Simulation summary

We ran HSE06 on monoclinic HfO2:(N,H) (P21/c, N on 3.12% and H on 3.12% of anion sites) (stress-free, Hf32O60N2H2 cell) (remark: not checked against measurements) and found that its mean optical permittivity is 4.36.

We ran LDA on polar orthorhombic HfO2 (space group Pca2_1) with 12.5% of the cations replaced by Gd and 6.25% of the anions replaced by F (stress-free, one quasi-random Hf28Gd4O60F4 cell) (remark: not checked against measurements) and found that its mean optical permittivity is 4.95.

When m-phase Hf0.5Zr0.5O2 (P21/c) containing scandium at 12.5% and tungsten at 6.25% of all cations (stress-free, one quasi-random Hf13Zr13Sc4W2O64 cell) is calculated with HSE06 (remark: not checked against measurements), the mean optical permittivity is 4.47.

When polar orthorhombic (Pca21) HfO2 with La on 6.25% of the cation sites and compensating vacancies on 1.56% of the O sites, with the dopants filling adjacent cation planes in turn, normal to the polar phase's b axis (stress-free, Hf30La2O63 cell) is calculated with r2SCAN+rVV10 (remark: not checked against measurements), the mean optical permittivity is 4.71.

When tetragonal P42/nmc Hf0.5Zr0.5O2 co-doped with Ta on 12.5% of cation sites and N on 6.25% of anion sites (stress-free, one quasi-random Hf14Zr14Ta4O60N4 cell) is calculated with PBEsol (remark: not checked against measurements; the tetragonal cell is distorted, and is tetragonal only on average), the mean optical permittivity is 5.69.

We ran PBEsol on the polar Pca2₁ phase of HfO2 with 6.25 cat.% Ba and 6.25 cat.% W (stress-free, one quasi-random Hf28Ba2W2O64 cell) (remark: not checked against measurements) and found that its mean optical permittivity is 5.30.